Computed values

r²SCAN gives the (110) surface of CuBe2BSe4 in I-42m a surface energy of 0.46 J/m2.

r²SCAN predicts that the (2-1-11) surface of TiV2Mo6 in P-31m has a surface energy of 2.85 J/m2.

r2SCAN+rVV10 gives a (015)-oriented surface of orthorhombic CsIn2Sb2 in Immm a surface energy of 0.36 J/m2.

GGA-PBEsol predicts that a (10-12)-oriented surface of trigonal Fe3CoSi4 in P3 has a surface energy of 2.70 J/m2.

r²SCAN predicts that a (20-1)-oriented surface of monoclinic Sc2Ti2O7 in C2/m has a surface energy of 1.10 J/m2.

r²SCAN gives a (101)-oriented surface of orthorhombic NbCuSi in Pnma a surface energy of 2.33 J/m2.

r²SCAN predicts that a (110)-oriented surface of tetragonal Fe5AlSi4 in P4/mmm (no spin) has a surface energy of 2.30 J/m2.

r²SCAN gives a (110)-oriented surface of cubic Zr4Pd2N in Fd-3m a surface energy of 2.04 J/m2.

r²SCAN gives the (101) surface of YNiAlSi in Cmcm (no spin) a surface energy of 1.56 J/m2.

r2SCAN+rVV10 predicts that the (101) surface of KNaLi2Mg2Si2S8 in P-4 (remark: perhaps lowered by a distortion) has a surface energy of 0.54 J/m2.

r²SCAN predicts that a (10-11)-oriented surface of rhombohedral HfGeBr3Cl3 in R3 (remark: perhaps lowered by a distortion) has a surface energy of 0.12 J/m2.

r²SCAN predicts that a (110)-oriented surface of orthorhombic zinc tin phosphide in Pna21 has a surface energy of 0.74 J/m2.

r²SCAN gives the (231) surface of Y2RuB6 in Pbam a surface energy of 2.33 J/m2.

r2SCAN+rVV10 gives a (10-12)-oriented surface of trigonal Hg9Al2Ge4F24 in P-3 (remark: perhaps lowered by a distortion) a surface energy of 0.45 J/m2.

r2SCAN+rVV10 gives a (20-25)-oriented surface of rhombohedral TlNbI3Br3 in R3 a surface energy of 0.17 J/m2.

r2SCAN+U gives the (01-11) surface of LiMnAlF6 in P321 a surface energy of 0.75 J/m2.